{"compound": "Ga,P-codoped polar orthorhombic Hf₀.₅Zr₀.₅O₂ (Pca2₁) with 6.25% Ga and 6.25% P on the cation sites", "system": "stress-free, Hf₁₄Zr₁₄Ga₂P₂O₆₄ SQS supercell, one configuration", "method": "DFT-r2SCAN", "remark": "not checked against measurements", "a-axis length [Å]": 5.289, "b lattice parameter [Å]": 5.031, "unit-cell parameter c [Å]": 5.093}
{"compound": "amorphous In-Ga-Zn oxide (In:Ga:Zn = 2:3:1)", "system": "Ga atom (bonded to 3 O and 1 H; to 4 O without the defect; 1.56 Å from the defect) at an O vacancy with one H 2.9 Å away (charge -1; as H on metal; the missing O was bonded to 1 In and 2 Ga; the metals nearest to the vacant site are Ga at 1.4 Å, Ga at 1.6 Å, In at 2.2 Å, Ga at 2.8 Å and Ga at 3.5 Å)", "method": "LAK on r2SCAN geometries", "remark": "such values missed their lab check; a learned potential made the glass; metals trap two of the electrons, and in HSE06 such forms are almost never as stable as charge +1", "nuclear quadrupole coupling constant C_Q of ⁷¹Ga [MHz]": -12.1}
{"compound": "Nb_2 on clean MgO(100)", "system": "putative global minimum, unreacted with the surface", "method": "rev-vdW-DF2", "remark": "the same calculation in r2SCAN+rVV10 missed its lab check; a cluster changed between flat and heaped in this method; the heaped form may be barely stable, or a saddle", "energy per atom to break the cluster up completely into isolated adatoms on the surface [eV]": 2.17, "energy to remove one atom from the cluster as an isolated adatom [eV]": 4.34, "energy per atom relative to the bulk metal [eV]": 3.52}
{"compound": "Si(100)-(2×1), with one H on each dimer atom", "system": "band of the C-O stretch of O bonded to C and Ir (mixed with the antisymmetric deformation of CH3 bonded to C; C-C stretch of CH bonded to two C; the lower in wavenumber of 2 such; one mode per cell) at the reacting site after the step Si-H* + Ir(acac)3 → Si-Ir(acac)2* + Hacac, 1.2 nm² cell", "method": "r2SCAN+rVV10", "remark": "the product may have lower forms", "ω_harm [cm⁻¹]": 1410, "harmonic vibrational frequency upon H-to-D isotopic substitution [cm⁻¹]": 1404}
{"compound": "interstitial oxygen in low-density amorphous InGaZnO₄ (5.53 g/cm³)", "system": "where the defect of charge 0 is a peroxide species, first O coordinated to Ga at 1.94 Å and In at 2.19 Å, second to Ga at 2.02 Å and In at 2.14 Å, EF at the bottom of the conduction band, with respect to 1/2 O₂", "method": "DFT-r2SCAN", "remark": "a learned potential made the glass; not checked against measurements, and a related check on crystals missed; one site in one model", "formation energy of the defect in the 0 charge state [eV]": 0.71, "formation energy of the defect in the -2 charge state [eV]": -1.22}
{"compound": "indium- and vanadium-doped TiO₂ anatase (1 In and 1 V in place of titanium in 16 formula units)", "system": "lowest-energy configuration found, zero stress, space group P1, axes of the ideal anatase cell with a ≤ b", "method": "DFT (LDA)", "remark": "not checked against measurements", "unit-cell dimension a [Å]": 3.747, "b-axis lattice constant [Å]": 3.755, "c-axis length [Å]": 9.570, "V/f.u. [Å^3]": 33.67, "maximum deviation of the cell angles from 90° [deg]": 0.4}
{"compound": "dissociation of adsorbed CH₃CCC into adsorbed CH₂CCC and H on the Co/Si-terminated CoSi₂(110) surface", "method": "harmonic transition-state theory on r2SCAN+rVV10//rev-vdW-DF2", "remark": "the same calculation in rev-vdW-DF2 missed its lab check on barriers", "log10 of the rate constant of the forward reaction in s⁻¹ at 200 °C": 6.9, "log10 of the rate constant of the forward reaction in s⁻¹ at 300 °C": 7.9, "log10 of the rate constant of the forward reaction in s⁻¹ at 400 °C": 8.6, "base-10 logarithm of the per-site reverse rate constant in s⁻¹ at 300 °C and unit coverages": 9.6}
{"compound": "gaseous GaCl2(OiPr)", "system": "name: dichloro(isopropoxo)gallium", "method": "CCSD(T)//ωB97X-D3(BJ)", "remark": "not checked against measurements; the ion is at best metastable", "first adiabatic ionization energy [eV]": 9.85}
{"compound": "orthorhombic hafnium oxide", "space_group": "Pca2₁, orthorhombic", "system": "(Si(Hf) + Hᵢ) complex, charge 0, spin 1/2, about C1 symmetry, nucleus: Si with 3 O at 1.64 to 1.66 Å and 1 H at 1.88 Å, part of the defect and with the most spin", "method": "r2SCAN on HSE06 geometries", "remark": "this charge is never the stable one; the electron may be partly the host's own", "net unpaired spin inside the atomic Voronoi polyhedron [electrons]": 0.389}
{"compound": "bare (0001)-oriented cobalt surface", "system": "surface Co atom (bonded to 9 Co, and to Cl of the adsorbate; level with the adsorbate-free surface's top heavy atom; one of 6 alike) beside reacted GaCl3 (split into ClGa (on Co) and 2 × Cl (on Co)), adsorbed at an areal density of 1.19/nm²", "method": "PBEsol ΔSCF on r2SCAN+rVV10 geometries", "remark": "its lab check passed, but had no case like this; its calibration, in a metal, may not carry over; other products may be lower; about the mean of a spin-split line", "EB(Co 2p3/2) (EF = 0, calibrated to one experimental line) [eV]": 778.10}
{"compound": "reaction Ru(PhEt)(chd)* → Ru(cyclo[CH2CHCHCHCHCH])(PhEt)* + H* on Ru(10-15) precovered with 5.9 NH per nm²", "system": "1.69 nm² cell, PhEt: ethylbenzene, chd: 1,3-cyclohexadiene", "method": "harmonic transition-state theory on RPBE//rev-vdW-DF2", "remark": "a bond is so stretched that an adsorbate may be little more than its pieces; the layer rearranges into a higher form than its reference, and a lower one may exist; an adsorbate's ring lies on the surface, and has nearly left its metal; it may split as it lands; the barrier may be far too high, as the path may not begin at the reactant's lowest pose; the search may have missed a lower arrangement of the layer; the barrier may be too low, as DFT didn't follow the whole path; may be too fast, as any rise to the separated fragments isn't counted; the reactant is unbound in this method, so this means little", "log10 of the rate constant of the forward reaction in s⁻¹ at 200 °C": 4.8, "log10 of the rate constant of the forward reaction in s⁻¹ at 300 °C": 6.2, "log10 of the rate constant of the forward reaction in s⁻¹ at 400 °C": 7.2}
{"compound": "cubic ordered Mg₀.₂₅Zn₀.₇₅Se", "space_group": "P4̄3m, cubic", "system": "Na(Zn) defect, ordered phase of the alloy", "method": "DFT-HSE06", "remark": "a lower state may be missing; a further charge may be stable; not checked against measurements", "lowest stable defect charge state [e]": -1}
{"compound": "orthorhombic ordered Mg₀.₅Zn₀.₅O", "space_group": "Pmc2₁, orthorhombic", "system": "Au(Zn) defect, ordered phase of the alloy", "method": "DFT-r2SCAN", "remark": "this charge state isn't settled", "Bader charge of the Au atom in charge state +1 [e]": 0.89}
{"compound": "aqueous [WOF3(OH)(H2O)]⁻", "system": "octahedral, doublet", "method": "B3LYP-D4/C-PCM with 12 explicit outer waters", "average bond distance r(W–F) [Å]": 2.001, "average W=O bond length [Å]": 1.721, "mean W–OH bond distance [Å]": 1.973, "W–water bond distance (avg.) [Å]": 2.245, "number of hydrogen bonds donated to outer-sphere water molecules": 3, "hydrogen-bond number NHB (donor: outer waters, acceptor: solute)": 6}
{"compound": "4H-silicon carbide", "system": "(P(Si) + Fᵢ) complex, 4H polytype, charge +1, spin 1/2, on the quasi-cubic site of Si, about C1 symmetry, nucleus: P with 4 C at 1.77 to 1.84 Å, part of the defect, 1.77 Å from the atom with the most spin", "method": "DFT-HSE06", "remark": "this charge is never the stable one; the isotropic part lacks core polarization", "weakest principal phosphorus-31 hyperfine coupling [MHz]": -24.0, "intermediate-magnitude principal value of the ³¹P hyperfine tensor [MHz]": -24.5, "largest-magnitude eigenvalue of A(³¹P) [MHz]": -33.8}
{"compound": "rhombohedral lanthanum aluminate", "system": "Geᵢ defect, lowest-energy structure on the migration pathway", "method": "DFT-PBEsol", "remark": "rough, as the host's stress is far from linear; depends on the cell's size; a rival form or path lies close; not checked against measurements", "relaxation volume in charge state 0 [Å^3]": 26.1}
{"compound": "fluorinated cubic bixbyite In₂O₃(111) with F density 10.1 nm⁻²", "system": "etch step *InF4 + HCl(g) → *InF4-Cl + H (on 1 F) (HCl splitting its H-Cl bond), 1.78 nm² surface cell", "method": "RPBE//r2SCAN+rVV10", "remark": "not checked against measurements; the surface has many forms, and lower ones may exist", "adsorption energy of the pre-reaction complex (negative if exothermic) [eV]": -0.01}
{"compound": "TiN(111) slab capped by a complete O plane in place of the next N plane, with one O–H bond per three capping O atoms", "system": "adsorbed product of the step O-H* + TiCl4 → O-TiCl3* + HCl, adsorbed at an areal density of 1.08/nm²", "method": "r2SCAN on r2SCAN+rVV10 geometries", "remark": "an idealized termination; the product may have lower forms", "surface work function in the presence of the adsorbate [eV]": 5.45}
{"compound": "amorphous In-Ga-Zn-O (In:Ga:Zn = 1:1:4)", "system": "O atom (bonded to 1 Ga and 3 Zn; 3.00 Å from the defect) at interstitial H (charge -1; as a hydroxyl; nearest metals Zn at 2.3 Å, Zn at 2.5 Å, Zn at 2.5 Å, Zn at 2.6 Å and Zn at 2.9 Å)", "method": "LAK on r2SCAN geometries", "remark": "such values missed their lab check; a learned potential made the glass; metals trap two of the electrons, and in HSE06 such forms are almost never as stable as charge +1; includes a lasting rearrangement of the glass", "¹⁷O quadrupole coupling C_Q (eQV_zz/h) [MHz]": 2.76}
{"compound": "tetragonal Al₃Hf", "space_group": "I4/mmm, tetragonal", "system": "free-standing 0.94 nm diameter [001] nanowire, D0₂₂ structure, 36 atoms per repeat, Al₂₇Hf₉", "method": "DFT-r2SCAN", "remark": "partly reconstructed from the ideal cut; a lower structure may have been missed", "mean relative bond-length change Δd/d0 on relaxing the ideal bulk-truncated structure [%]": 5.5, "maximum internuclear distance across the wire [Å]": 8.4}
{"compound": "GaMe3 adsorbed on AlN(0001), with three F for every four top Al atoms", "system": "undissociated, 1.00 molecules/nm²", "method": "r2SCAN+rVV10", "remark": "not checked against measurements; the slab has an unscreened polarization field; at best metastable, as a reacted form is lower in r2SCAN+rVV10; a bond of the surface opens", "ΔE_ads (negative means binding) [eV]": -2.43}
{"compound": "hexagonal vanadium disilicide", "space_group": "P6₂22, hexagonal", "system": "free-standing 1.9 nm thick (0001) film, 9-layer slab", "method": "RPBE on rescaled r2SCAN geometries", "remark": "not checked against measurements", "per-atom excess energy E_exc vs. bulk (0 K) [eV atom⁻¹]": 0.163, "excess energy per unit nominal surface area at 0 K [J m-2]": 1.93}
{"compound": "amorphous In-Ga-Zn-O (In:Ga:Zn = 5:1:6)", "system": "O atom (neighbours Ga at 2.07 Å (which has 4 O), In at 2.16 Å (4 O), In at 2.18 Å (5 O), Zn at 2.18 Å (5 O); 2.15 Å from the defect) at an O vacancy (charge 0; the missing O was bonded to 2 In and 1 Ga; nearest metals In at 1.6 Å, Ga at 1.7 Å, In at 2.4 Å, Zn at 3.3 Å and In at 3.6 Å), broadened by 1 eV, energy scale aligned to the experimental peak of ZnO", "method": "LAK with a full core hole on r2SCAN geometries", "remark": "not checked against measurements; a learned potential made the glass; it may ionize in a larger cell", "peak absorption cross section at the oxygen K edge (1st peak out of 4) [Mb]": 0.97, "O K-edge XANES peak height (absolute cross section, 2nd of 4 peaks) [Mb]": 0.62, "O K-edge XANES intensity at the top of peak 3 of 4 (as a cross section) [Mb]": 0.49, "O K-edge XAS peak cross-section (peak 4 of 4) [Mb]": 0.39}
{"compound": "interstitial C atom in the vicinity of the a-Al₂O₃/a-InGaZn₄O₇ interface", "system": "1.3 Å into the amorphous Al2O3 from interface 2, bonded to 2 O + 1 Zn at charge +2, bonded to 1 Al + 1 In + 2 O at charge 0", "method": "HISS", "remark": "one site in one model; includes a wider rearrangement of the stack; not converged with the cell's size; its depth differs with its charge; the same calculation in HSE06 missed its lab check", "defect level (+2/0) above EV of a-InGaZn₄O₇ [eV]": 3.34}
{"compound": "hexagonal zirconium diboride", "space_group": "P6/mmm, hexagonal", "system": "(112̄0) facet, AlB₂-type structure, relaxed 1×1 slab of 15.8 Å, cut between atomic planes spaced 1.58 Å, each face terminated by Zr and B, for the Zr atom farthest out", "method": "DFT-r2SCAN", "out-of-plane displacement Δz from the bulk site (positive outward) [Å]": 0.07, "in-plane shift Δr∥ from the bulk lattice site [Å]": 0.00, "partial charge from Bader analysis [e]": 1.62, "minimum Zr-B distance [Å]": 2.57}
{"compound": "amorphous In-Ga-Zn-O (In:Ga:Zn = 2:1:3)", "system": "O atom (bonded to 1 In, 1 Ga and 1 Zn; 2.88 Å from the defect) at interstitial H (charge -1; as H on metal; nearest metals Ga at 1.6 Å, In at 1.9 Å, Zn at 2.7 Å, Zn at 3.0 Å and Ga at 3.2 Å)", "method": "LAK on r2SCAN geometries", "remark": "such values missed their lab check; a learned potential made the glass; usually not the lowest form at this charge", "¹⁷O quadrupole coupling C_Q (eQV_zz/h) [MHz]": -3.96}
{"compound": "cubic tantalum nitride", "space_group": "Fm3̄m, cubic", "system": "free-standing 0.64 nm thick (111) film, atomic layers: 5, termination: Ta on both faces", "method": "DFT-r2SCAN", "remark": "this method missed its lab check on elements' work functions", "Φ [eV]": 4.92}
{"compound": "beta-Si₃N₄ (0001) surface, 6.0 NH₂/nm² + 6.0 NH/nm²", "system": "reaction N-Zr(NEtMe)3* + NH3 → N-Zr(NH2)(NEtMe)2* + HNEtMe (co-reactant's ligand exchange; following N-H* + Zr(NEtMe)4 → N-Zr(NEtMe)3* + HNEtMe; the grafted Zr is bonded to one NH and one NH2 of the surface), 1.50 nm² surface cell", "method": "HSE06-D3(BJ)//r2SCAN+rVV10", "remark": "not checked against measurements", "precursor-state adsorption energy before reaction (negative = bound) [eV]": -0.69, "energy change on going from the separated reactants to the separated products [eV]": 0.11, "E_rxn at the most stable site found (separated products vs. separated reactants) [eV]": -0.10, "energy of the adsorbed products relative to the separated reactants, before desorption [eV]": -0.01, "desorption energy of the gas-phase product [eV]": 0.12}
{"compound": "Ti₃AlC(001)/monoclinic HfO₂(001)/Ti₃AlC(001)", "system": "Al atom (bonded to 1 F at 1.90 Å and 8 Ti at 2.65 to 3.16 Å; bonded to the added F; 4.1 Å into the electrode from the electrode's outer plane) at interstitial F (4.1 Å into the electrode from the electrode's outer plane) in a stack", "method": "LAK ΔSCF on r2SCAN geometries", "remark": "atoms' shifts narrowly missed their lab check; one small model of the interface; the stack's own moments are left out", "Al 2p core-electron binding energy (CEBE) from the Fermi level, with one-line calibration to experiment [eV]": 72.84}
{"compound": "HfZrO4", "space_group": "P-1", "system": "In on Hf's site, an ordered alloy", "method": "DD-RSH-CAM", "remark": "this charge state isn't settled", "d_min(In–O), q = +3 [Å]": 2.07, "distance of the In atom from the lattice site, charge +3 [Å]": 0.27}
{"compound": "MoO₂Br on Si-terminated Mo₃Si(110) with 11.8 O atoms per nm² preadsorbed", "system": "surface cell area 1.35 nm²", "method": "rev-vdW-DF2", "remark": "this method missed its lab check on clean surfaces; the surface itself rearranges; the layer rearranges into a higher form than its reference, and a lower one may exist; the layer has a lower arrangement that the search missed", "binding energy to the surface (negative if bound) [eV]": -3.86}
{"compound": "cubic copper", "space_group": "Fm3̄m, cubic", "system": "solute Co on the (111) surface, stepped (557) surface, unreconstructed, close-packed {100}-faceted steps, 12.4 Å terraces, Co spacing 7.6 Å along the step, referenced to substitutional Co on a mid-terrace top-layer Cu site", "method": "RPBE on rescaled PBEsol geometries", "remark": "not checked against measurements", "site energy of the solute embedded in the step edge in place of one copper atom [eV]": 0.16, "site energy for substitution of a top-layer Cu atom at the foot of the step [eV]": -0.05}